Computed values

Zr5Si2Bi in I4/mcm was studied in r2SCAN, for the best-conducting or the mean polarisation (remark: above a zero of ε1 at 1.07 eV that is too damped to count), where its energy of the lowest plasmon for the best-conducting or the mean polarisation equals 17.08 eV.

hexagonal palladium monotelluride (wavelength: 633, thickness: 10) was studied in PBEsol, for the best-conducting or the mean polarisation (remark: above a zero of ε1 at 3.08 eV that is too damped to count), where its energy of the lowest plasmon for the best-conducting or the mean polarisation equals 10.53 eV.

Within r2SCAN, for the best-conducting or the mean polarisation, AlMn3Nb2 in P6_3/mmc (wavelength: 633, thickness: 10) (remark: above a zero of ε1 at 0.12 eV that is too damped to count) is found to have an energy of the lowest plasmon for the best-conducting or the mean polarisation of 19.49 eV.

Within r2SCAN, for the best-conducting or the mean polarisation, ZrHf4C4 in P-1 (remark: above a zero of ε1 at 0.82 eV that is too damped to count) is found to have an energy of the lowest plasmon for the best-conducting or the mean polarisation of 20.04 eV.

Sm2Cu2Cd in P4/mbm was studied in r2SCAN, for the best-conducting or the mean polarisation (remark: above a zero of ε1 at 2.71 eV that is too damped to count), where its energy of the lowest plasmon for the best-conducting or the mean polarisation equals 12.22 eV.

SmCuSn in P63/mmc was studied in r2SCAN, for the best-conducting or the mean polarisation (remark: above a zero of ε1 at 0.60 eV that is too damped to count), where its energy of the lowest plasmon for the best-conducting or the mean polarisation equals 13.37 eV.

Within r2SCAN+rVV10, for the best-conducting or the mean polarisation, CuY2Ge4 in Amm2 (remark: above a zero of ε1 at 1.08 eV that is too damped to count) is found to have an energy of the lowest plasmon for the best-conducting or the mean polarisation of 15.41 eV.

In2As2Te5 in P-3m1 was studied in r2SCAN, for the best-conducting or the mean polarisation, where its energy of the lowest plasmon for the best-conducting or the mean polarisation equals 16.84 eV.

Within r2SCAN, for the best-conducting or the mean polarisation, Sn2Y in Cmcm (remark: above a zero of ε1 at 2.46 eV that is too damped to count) is found to have an energy of the lowest plasmon for the best-conducting or the mean polarisation of 14.00 eV.

Ca3N in P6_3/mcm (wavelength: 1064, thickness: 10) was studied in PBEsol, for the best-conducting or the mean polarisation, where its energy of the lowest plasmon for the best-conducting or the mean polarisation equals 1.89 eV.

Within r2SCAN, for the best-conducting or the mean polarisation, Ni3Sn4 in C2/m (remark: above a zero of ε1 at 2.58 eV that is too damped to count) is found to have an energy of the lowest plasmon for the best-conducting or the mean polarisation of 15.33 eV.

TaInSe2 in P-6m2 was studied in r2SCAN+rVV10, for the best-conducting or the mean polarisation (remark: above a zero of ε1 at 1.68 eV that is too damped to count), where its energy of the lowest plasmon for the best-conducting or the mean polarisation equals 8.78 eV.

Within r2SCAN, for the best-conducting or the mean polarisation, Ti3Si2 in P4/mbm (remark: above a zero of ε1 at 0.93 eV that is too damped to count) is found to have an energy of the lowest plasmon for the best-conducting or the mean polarisation of 18.55 eV.

CoFeHo in Imma was studied in r2SCAN, for the best-conducting or the mean polarisation (remark: above a zero of ε1 at 0.60 eV that is too damped to count), where its energy of the lowest plasmon for the best-conducting or the mean polarisation equals 14.82 eV.

FeTaAs in Pnma was studied in r2SCAN, for the best-conducting or the mean polarisation, where its energy of the lowest plasmon for the best-conducting or the mean polarisation equals 22.52 eV.

Cu2LiGe in Fm-3m (wavelength: 633, thickness: 10) was studied in PBEsol, for the best-conducting or the mean polarisation, where its energy of the lowest plasmon for the best-conducting or the mean polarisation equals 1.98 eV.

Within r2SCAN, for the best-conducting or the mean polarisation, LaAu3Si2 in C2/m is found to have an energy of the lowest plasmon for the best-conducting or the mean polarisation of 13.69 eV.

TiTeSe in P3m1 was studied in r2SCAN+D4, for the best-conducting or the mean polarisation (remark: above a zero of ε1 at 0.41 eV that is too damped to count), where its energy of the lowest plasmon for the best-conducting or the mean polarisation equals 6.42 eV.

Hf2Hg in I4/mmm was studied in r2SCAN, for the best-conducting or the mean polarisation (remark: above a zero of ε1 at 0.86 eV that is too damped to count), where its energy of the lowest plasmon for the best-conducting or the mean polarisation equals 13.66 eV.

Within PBEsol, for the best-conducting or the mean polarisation, La3InC in Pm-3m (wavelength: 555, thickness: 200) (remark: above a zero of ε1 at 0.82 eV that is too damped to count) is found to have an energy of the lowest plasmon for the best-conducting or the mean polarisation of 7.27 eV.

GaCdEr in P-62m was studied in r2SCAN, for the best-conducting or the mean polarisation (remark: above a zero of ε1 at 0.31 eV that is too damped to count), where its energy of the lowest plasmon for the best-conducting or the mean polarisation equals 12.42 eV.

Within r2SCAN, for the best-conducting or the mean polarisation, Ga6Cu3Ca2 in P-62m (remark: above a zero of ε1 at 0.59 eV that is too damped to count) is found to have an energy of the lowest plasmon for the best-conducting or the mean polarisation of 13.48 eV.

Within r2SCAN+rVV10, for the best-conducting or the mean polarisation, NiNb4Ge in P4/mcc (remark: above a zero of ε1 at 0.59 eV that is too damped to count) is found to have an energy of the lowest plasmon for the best-conducting or the mean polarisation of 19.29 eV.

BiZrMg in P4/nmm was studied in r2SCAN, for the best-conducting or the mean polarisation (remark: above a zero of ε1 at 0.90 eV that is too damped to count), where its energy of the lowest plasmon for the best-conducting or the mean polarisation equals 14.91 eV.